Simulation summary

According to r2SCAN+rVV10 with HSE06 band edges, ZnGa₂O₄ (111) (Fd3̄m) on a ZnO (112̄0) (P6₃mc) substrate has a valence band offset ΔEv (positive if lower in the substrate) of -0.258 eV and a conduction band offset ΔEc (positive if lower in the substrate) of 1.64 eV.
At the r2SCAN+rVV10 with HSE06 band edges level, Cmc21 K2S3(100) on I-43m Li3NbO4(110) shows a valence band offset ΔEv (positive if lower in the substrate) of 2.22 eV and a conduction band offset ΔEc (positive if lower in the substrate) of -0.895 eV.
At the r2SCAN+rVV10 with HSE06 band edges level, Pr₂O₃ (0001) (P3̄m1) on a WSe₂ (0001) (P6₃/mmc) substrate (remark: 4f levels left out) shows a valence band offset ΔEv (positive if lower in the substrate) of -1.71 eV and a conduction band offset ΔEc (positive if lower in the substrate) of 2.07 eV.
According to r2SCAN+rVV10 with HSE06 band edges, P4/nmm Ba2OTe(001) on F-43m GaAs(100) has a valence band offset ΔEv (positive if lower in the substrate) of -0.892 eV and a conduction band offset ΔEc (positive if lower in the substrate) of 0.217 eV.
At the r2SCAN+rVV10 with HSE06 band edges level, SiC (110) (F4̄3m) on a RbHoO₂ (101̄4) (R3̄m) substrate (remark: 4f levels left out) shows a valence band offset ΔEv (positive if lower in the substrate) of 1.83 eV and a conduction band offset ΔEc (positive if lower in the substrate) of -1.01 eV.
According to r2SCAN+rVV10 with HSE06 band edges, La₃TaO₇ (110) (Cmcm) on a SnSb₂Te₄ (0001) (R3̄m) substrate has a valence band offset ΔEv (positive if lower in the substrate) of -1.42 eV and a conduction band offset ΔEc (positive if lower in the substrate) of 3.29 eV.
According to r2SCAN+rVV10 with HSE06 band edges, BaZrO₃ (100) (Pm3̄m) on a WSe₂ (0001) (P6₃/mmc) substrate has a valence band offset ΔEv (positive if lower in the substrate) of -1.14 eV and a conduction band offset ΔEc (positive if lower in the substrate) of 2.12 eV.
At the r2SCAN+rVV10 with HSE06 band edges level, LaN (100) (Fm3̄m) on a BaO₂ (001) (I4/mmm) substrate shows a valence band offset ΔEv (positive if lower in the substrate) of 2.20 eV and a conduction band offset ΔEc (positive if lower in the substrate) of -1.01 eV.